r2SCAN+rVV10 predicts that C20H30Se (C2) has an electron effective mass along the a axis of 1.2 m0 and an electron effective mass me* along the b direction of 2.0 m0.
r²SCAN predicts that TlFeTiS3 (P-1, No. 2) has an electron effective mass at 17° from the a axis of 1.7 m0, an electron effective mass m* along a direction tilted 20° from the reciprocal axis b* of 4.2 m0 and an electron effective mass along a direction 23° from [10−1] of 7.1 m0.
r²SCAN gives Ca2ZnMoO6 (P21/c, No. 14) an electron effective mass me* along the b direction of 2.0 m0, an electron effective mass in a direction tilted 16 degrees from the c axis of 3.3 m0 and a me* (16° from a*) of 4.3 m0.
r2SCAN+rVV10 gives CsRbCuAs (Ama2, No. 40) an electron effective mass me* along the b direction of 0.44 m0, an electron effective mass along the a axis of 0.50 m0 and a me* along c of 0.59 m0.
r²SCAN predicts that NaO2 (Pnnm) has a me* along c of 8.5 m0, an electron effective mass along the a axis of 35 m0 and an electron effective mass me* along the b direction of 40 m0.
r2SCAN+rVV10 gives CuInF6 (C2/m, No. 12) an electron effective mass along the a axis of 6.0 m0.
r2SCAN+rVV10 predicts that CsGdBeTe3 (Cmcm, No. 63) has an electron effective mass along the a axis of 0.40 m0, a me* along c of 1.4 m0 and an electron effective mass me* along the b direction of 1.7 m0.
r²SCAN gives CaPdF4 (I4/mcm, No. 140) an electron effective mass in the ab plane of 3.6 m0 and a me* along c of 1.1 m0.